strontium calcium tin oxide (SrCaSn2O6) in Imm2 was studied in DFT-LDA, where its density equals 6.085 g/cm³, its mean distance to the nearest neighbour equals 2.109 Å, its lattice constant a equals 5.636 Å, its lattice constant b equals 7.910 Å, its lattice constant c equals 5.646 Å and its mean distance from the Sn site to its 6 nearest neighbours equals 2.048 Å.
Within DFT (PBEsol), magnesium cadmium zinc oxide (MgCd2ZnO4) in Pm (+3% [001] uniaxial strain) is found to have a theoretical smallest direct gap of 0.499 eV.